(2×2)-O/Ir(111), 0.25 ML in fcc hollow sites, band of the bend of CH bonded to two C and Ru (mixed with the C-C stretch of CH bonded to two C and Ru; the 5th highest in wavenumber of 7 such; 7 modes per cell) at the reacting site after the step RuCp2 → C10H9Ru* + H* (RuCp2 dissociates at a C-H bond of a ring), 1.0 nm² surface cell by r2SCAN+rVV10 (remark: such values missed their lab check in r2SCAN+rVV10; the product may have lower forms) → harmonic wavenumber of the lowest mode in the band 1006 cm⁻¹, harmonic wave number of the uppermost mode in the band 1079 cm⁻¹
amorphous SiO2 with 4.1 OH per nm², band of the rock of CH3 bonded to Si (mixed with the motion of the slab's own bonds; the 2nd highest in wavenumber of 3 such; 3 modes per cell) at the reacting site after the step O-H* + SiMe3(NC4H8) → O-SiMe2(NC4H8)* + CH4, 1.5 nm² cell by r2SCAN+rVV10 (remark: such values missed their lab check in r2SCAN+rVV10; one small patch, and a learned potential made the glass; the product may have lower forms) → harmonic wavenumber of the lowest mode in the band 730 cm⁻¹, harmonic wave number of the uppermost mode in the band 749 cm⁻¹
Si(100)-(2×1) surface made up of H–Si–Si–NH$_2$ dimers with all NH$_2$ groups on one side of the row, band of the N-C stretch of CH2 bonded to C and N (mixed with the N-C stretch of CH3 bonded to N; the higher in wavenumber of 2 such; 3 modes per cell) at the reacting site after the step N-H* + Hf(NEtMe)4 → N-Hf(NEtMe)3* + HNEtMe, 1.2 nm² surface cell by r2SCAN+rVV10 (remark: the product may have lower forms) → harmonic wavenumber of the lowest mode in the band 1166 cm⁻¹, harmonic wave number of the uppermost mode in the band 1182 cm⁻¹, harmonic vibrational frequency for an electric field normal to the surface 1167 cm⁻¹, harmonic frequency ω as probed by a surface-parallel IR field 1173 cm⁻¹
amorphous InGaZnO4 with 6.9 OH per nm², band of the Ga-O stretch of OH bonded to Ga (mixed with the Al-C stretch of CH3 bonded to Al; the higher in wavenumber of 2 such; 2 modes per cell) at the reacting site after the step O-H* + O-AlMe2* → (O)2AlMe* + CH4 (earlier: AlMe3 monomer binds at O-H and loses Me as CH4), 1.2 nm² cell by r2SCAN+rVV10 (remark: such values missed their lab check in r2SCAN+rVV10; one small patch, and a learned potential made the glass; noisy force constants; the product may have lower forms) → harmonic wavenumber of the lowest mode in the band 693 cm⁻¹, harmonic wave number of the uppermost mode in the band 705 cm⁻¹, harmonic vibrational frequency for an electric field normal to the surface 702 cm⁻¹, harmonic frequency ω as probed by a surface-parallel IR field 695 cm⁻¹
aminated monoclinic HfO$_2$(001) with surface densities of 3.8 bridging NH$_2$/nm² and 3.8 bridging OH/nm², band of the bend of OH bonded to two Hf (the 3rd highest in wavenumber of 3 such; 2 modes per cell) at the reacting site after the step N-H* + MoO2Cl2 → N-MoO2Cl* + HCl, 1.1 nm² surface cell by r2SCAN+rVV10 (remark: such values missed their lab check in r2SCAN+rVV10; the product may have lower forms) → harmonic wavenumber of the lowest mode in the band 852 cm⁻¹, harmonic wave number of the uppermost mode in the band 886 cm⁻¹
NH$_2$/NH-terminated β-Si$_3$N$_4$(10-10) (4.5 NH$_2$ nm⁻², 4.5 NH nm⁻²), band of the antisymmetric N-C stretch of CH3 bonded to N (3 modes per cell) at the reacting site after the step N-H* + Hf(NMe2)4 → N-Hf(NMe2)3* + HNMe2, 1.3 nm² surface cell by r2SCAN+rVV10 (remark: such values missed their lab check in r2SCAN+rVV10; the product may have lower forms) → harmonic wavenumber of the lowest mode in the band 1169 cm⁻¹, harmonic wave number of the uppermost mode in the band 1179 cm⁻¹